Computed values

PBEsol predicts that the TaNbC₂(100) surface [C2/m] (11.0 Å slab) has a DOS within ~0.2 eV of E_F of 0.385 states/eV per atom.
PBEsol gives the Rh(001) surface [Fm-3m] (3.8 Å slab) a DOS within ~0.2 eV of E_F of 2.254 states/eV per atom.
PBE predicts that a (110) film of InPbTe2 (about 13 Å thick ({100} on the underlying cubic axes)) (remark: doubtful) has a DOS within ~0.2 eV of E_F of 0.350 states/eV per atom.
r²SCAN predicts that the TiSi(010) surface [Cmmm] (10.3 Å slab) has a DOS within ~0.2 eV of E_F of 0.633 states/eV per atom.
WC gives the NbWMo₂(010) surface [Cmm2] (9.1 Å slab) a DOS within ~0.2 eV of E_F of 0.807 states/eV per atom.
PBE+D3 predicts that the (001) surface of CuS2 [Pa-3] (11.4 Å film) has a DOS within ~0.2 eV of E_F of 0.447 states/eV per atom.
LDA predicts that a 2D sheet of HfZrSe₂Te₂ [P2/m] (2-layer) has a DOS within ~0.2 eV of E_F of 0.150 states/eV per atom.
RPBE gives a (001)-cut slab of Fe (thickness ≈ 7 Å, Co substituted for the outermost Fe) a DOS within ~0.2 eV of E_F of 0.948 states/eV per atom, a spin polarisation near the Fermi level of -65.91 % and a maximum site-projected spin moment of 2.673 Bohr magnetons.